DFT results

## MnFe2Pd2Ni7 in Pmm2, #25, +3% biaxial strain in the (001) plane, other dimensions held
PBEsol results
remark: doubtful
E_strain: 26.76 meV atom⁻¹

## Ge3SiC6 in R3m
revTPSS results
remark: doubtful: it includes the strain energy of another functional's geometry
formation energy from the elements: 0.77 eV per atom